DFT results

- trigonal Ga₃SiCN₃ (P3m1): r²SCAN+rVV10 net spin moment 0.00 μ_B/atom
- tetragonal Ag₂InAlSe₄ (I4̄): DFT-HSE06 net spin moment 0.00 μ_B/atom